Benchmark for ThGeS (P4/nmm)

Density. Calculations give 8.33 g/cm³ with r2SCAN+rVV10 and 8.24 g/cm³ with r²SCAN. Measurements give 8.4 g/cm³ (tetragonal, powder, X-ray density) and 8.32 g/cm³ (tetragonal, powder, directly measured density).